Simulation summary

According to r²SCAN, MgCuP in Pnma has a formation energy per atom of -0.5 eV per atom.
According to r²SCAN, Mg2MnRh5B2 in P4/mbm has a formation energy per atom of -0.6 eV per atom.
According to r²SCAN, monoclinic BPt3Tc5 in Cm, monoclinic has a formation energy per atom of -0.1 eV per atom.
According to r2SCAN+rVV10, Ti2O4·3H2O in C2 has a formation energy per atom of -2.0 eV per atom.
According to r2SCAN+rVV10, monoclinic FRbS2Zr in P21/m, monoclinic has a formation energy per atom of -2.4 eV per atom.
According to r²SCAN, rhombohedral Ca3N2 in R-3c, rhombohedral has a formation energy per atom of -0.9 eV per atom. When Ca3N2 (Ia-3) is measured, the formation enthalpy is -439.3 kJ/mol, or -0.9106 eV/atom (single crystal, 298 K).
According to r²SCAN, KBrO3 in R3m has a formation energy per atom of -0.7 eV per atom. When it is measured, the formation enthalpy is -86 kcal/mol (single crystal, 298 K).
According to r²SCAN, cubic AlCu7 in Fm-3m, cubic has a formation energy per atom of -0.1 eV per atom.
According to rev-vdW-DF2, monoclinic BrFOSn2 in C2/m, monoclinic has a formation energy per atom of -1.5 eV per atom.
According to r²SCAN, Re2Al3 in P-3m1 (no spin) has a formation energy per atom of 0.0 eV per atom.
According to r2SCAN+rVV10, monoclinic BaBr6ScTl in P21, monoclinic has a formation energy per atom of -1.9 eV per atom.
At the LDA level, trigonal CuLiP2Th in P3m1, trigonal shows a formation energy per atom of -0.9 eV per atom.
According to r2SCAN+rVV10, tetragonal PbS3Sn2 in I4/mmm, tetragonal has a formation energy per atom of -0.5 eV per atom.
At the r²SCAN level, Ba7Be2O6Te3 in R-3m shows a formation energy per atom of -2.6 eV per atom.
According to r²SCAN, monoclinic B2BaO5Zn in C2, monoclinic has a formation energy per atom of -2.6 eV per atom.
At the r²SCAN level, orthorhombic AlNTh3 in Cmcm, orthorhombic shows a formation energy per atom of -0.8 eV per atom.